Computed values

Zr2Au [C2/m, No. 12] by r²SCAN => net magnetic moment μ 0.00 μB per atom
Zr6Co2N [P2_1/c, No. 14] by r²SCAN => net magnetic moment μ 0.00 μB per atom
delafossite AgFeO2 [R-3m] by r2SCAN+U+rVV10 => net magnetic moment μ 0.00 μB per atom
Y2Ni4AlSi3 [P-4m2] by r²SCAN => net magnetic moment μ 0.00 μB per atom
Li2PtO2 [Immm, No. 71] by r²SCAN => net magnetic moment μ 0.00 μB per atom
Sr5Rh14B10 [Fmmm, No. 69] by r²SCAN => net magnetic moment μ 0.00 μB per atom
Ti2MoPb [Fm-3m, No. 225] by r²SCAN => net magnetic moment μ 0.00 μB per atom
NiTeO3 [Pnma, No. 62] by HSE06 => net magnetic moment μ 0.00 μB per atom